We ran r²SCAN with spin-orbit coupling on ordered Cd₀.₅Zn₀.₅SiP₂ (I-4, tetragonal) and found that its r2SCAN VBM valley splitting is 0.000 meV. When ordered Hg₀.₂₅Zn₀.₇₅Te (P-43m, cubic) is calculated with r²SCAN with spin-orbit coupling, the r2SCAN VBM valley splitting is 0.000 meV. When HgCd2Se2S (Cmc21) is calculated with r²SCAN with spin-orbit coupling, the r2SCAN VBM valley splitting is 0.000 meV. When AgCuZnSiTe4 (I-4) is calculated with r²SCAN with spin-orbit coupling, the r2SCAN VBM valley splitting is 0.000 meV.